Computed values

ScPo in P63/mmc, (11-20) surface, 8.0 Å film; GGA-PBEsol; surface energy 0.54 J/m²
TiVAs in P4/nmm, (100) surface, 7.1 Å film; GGA-PBEsol; work function 4.06 eV
CaPtAl2, (11-20) film, about 9 Å thick (on the ordered crystal's own axes), with Ga for the outermost Al; GGA-PBEsol; theoretical band gap 0.00 eV
BaNi3 in R-3m, No. 166, (11-20) face, slab thickness = 4.1 Å; r2SCAN+rVV10; net magnetic moment 0.48 μB per atom
NbSn2S6 in R-3; r2SCAN+D3(BJ); formation energy -0.75 eV per atom
Ba2CuGe4Pt3 in C222, No. 21, Ni-for-Pt substitution (4-fold site), site fraction 1/9; r²SCAN; lattice constant a 6.360 Å; lattice constant b 6.380 Å; lattice constant c 10.10 Å; mean distance from the doped site to its 4 nearest neighbours 2.442 Å; change in volume per atom -0.899 %
Al5GaN6 in P3m1, No. 156, neutral Al-site vacancy (site 1 of 5), 48-atom cell, μi = μi(pure element); r²SCAN; formation energy 9.11 eV
CuScSrTe3 in P2_1/m, No. 11, (010) face, slab thickness = 10.5 Å; optB88-vdW; ionization potential 4.55 eV
In4Al3P3As4 in Cm; GGA-PBEsol; theoretical widest gap near the Fermi level 0.445 eV; theoretical gap between filled and empty levels 0.445 eV
La5P4Sb in C2/m; OFR2 (remark: doubtful: it includes the strain energy of another functional's geometry); formation energy -1.64 eV per atom
CuNb2O6 in P-1, (100) surface, 14.6 Å film; r2SCAN+D3(BJ) (remark: not the ground state); electron affinity 5.24 eV
Cu2MgPd3 in P-3m1, No. 164, (10-10) face, slab thickness = 11.1 Å; GGA-PBEsol; density of states within about 0.2 eV of the Fermi level 0.279 states/eV per atom
In3Pd12Pt in P4/mmm, No. 123, Hg-for-In substitution (site 1 of 2), site fraction 1/6; r²SCAN; substitution energy 1.33 eV
LaLiSn2 in Cmcm, No. 63, (100) face, slab thickness = 11.3 Å; HSE; work function 3.27 eV
LaLu2O6Y in Pmn2_1, No. 31; LDA; hole mass (harmonic mean over directions) 1.101 m_e
CoRu3 in P6_3/mmc, No. 194, (10-10) face, slab thickness = 9.1 Å; r²SCAN; net magnetic moment 0.58 μB per atom